Simulation summary

| crystal | case | method | Zn–S(leaving group) Wiberg bond index | IAO-derived charge of the zinc center [e] | IAO charge on the leaving S [e] | Zn-O Wiberg bond order (forming bond) |
|---|---|---|---|---|---|---|
| transition state for hydrolysis of the Zn-S bond of the Zn(OH)(H2O)2-SH cluster model of ZnS in water | 3 further explicit waters, in pure water, hydrolysis; at this point: Zn-O forms and Zn-S breaks | ωB97M-V/SMD//B3LYP-D4 | 0.07 | 1.54 | -0.84 | 0.13 |